{"formula": "rubidium vanadium telluride (Rb4VTe4)", "sg": "P42/nmc", "xc": "DFT-HSE06", "theoretical energy band gap [eV]": 1.55}
{"formula": "thallium bismuth magnesium bromide (TlBiMgBr6)", "sg": "P-31c", "xc": "r2SCAN+rVV10", "theoretical spin-orbit-corrected direct band-gap energy [eV]": 2.28}
{"formula": "sodium copper selenide (NaCuSe)", "sg": "P4/nmm", "xc": "DFT-r2SCAN", "pressure coefficient of the band gap dE_g/dP [meV/GPa]": 67.1, "theoretical dE_g/d ln V [eV]": -3.09, "theoretical hydrostatic deformation potential of the lowest direct gap (dE/d ln V) [eV]": -3.09, "bulk modulus (K) [GPa]": 46.1}
{"formula": "Pu2Ni2Sn intermetallic", "sg": "P4/mbm", "case": "Sn-119 Moessbauer spectrometry", "xc": "DFT-r2SCAN", "EFG asymmetry parameter η at the Sn site": 0.00}
{"formula": "calcium aluminum phosphide (Ca3AlP3)", "sg": "P-1", "xc": "r2SCAN+rVV10", "electron effective mass at 22° from [1−10] [m₀]": 0.65, "electron effective mass at 16° from [110] [m₀]": 0.92, "electron mass 2° off the c-axis [m₀]": 1.4}
{"formula": "BaCaBi", "sg": "P4/nmm", "xc": "r2SCAN+rVV10", "Ba spin moment magnitude (with SOC) [μ_B]": 0.15, "Ca spin moment magnitude (with SOC) [μ_B]": 0.20, "net spin moment with SOC [μB per formula unit]": 0.97}
{"formula": "HfTaMn intermetallic", "sg": "I4mm", "xc": "DFT-r2SCAN", "theoretical energy band gap [eV]": 0.00}
{"formula": "Ag8Zn3Al2", "sg": "C2/m", "xc": "DFT-r2SCAN", "formation energy per atom [eV/atom]": 0.03}
{"formula": "Sr2Pd5Ga4 intermetallic", "sg": "Fmmm", "xc": "DFT-r2SCAN", "elastic stiffness constant C44 [GPa]": 36.4, "elastic stiffness constant C55 [GPa]": 51.8, "elastic stiffness constant C66 [GPa]": 27.8}
{"formula": "La12Ni5Sn", "sg": "Immm", "xc": "DFT-r2SCAN", "free-carrier plasma frequency [eV]": 2.08, "root mean square (RMS) electron velocity on the Fermi surface [×10⁵ m/s]": 2.30, "bulk resistivity × electron mean free path [×10⁻¹⁶ Ω m²]": 28.0, "plasma frequency along the direction where it is lowest [eV]": 1.99, "ħω_p (max) [eV]": 2.17, "resistivity–mean free path product along the best axis [×10⁻¹⁶ Ω m²]": 25.1}
{"formula": "yttrium bismuth nitride (Y4Bi2N)", "sg": "I4/mmm", "xc": "r2SCAN+rVV10", "mean Bader atomic volume of yttrium [Å³]": 17.5, "mean Bader atomic volume of bismuth [Å³]": 45.4, "mean Bader atomic volume of nitrogen [Å³]": 15.5}
{"formula": "rubidium nickel chloride (Rb2NiCl5)", "sg": "I4mm", "xc": "r2SCAN+U+rVV10", "nickel site moment [μ_B]": 1.13}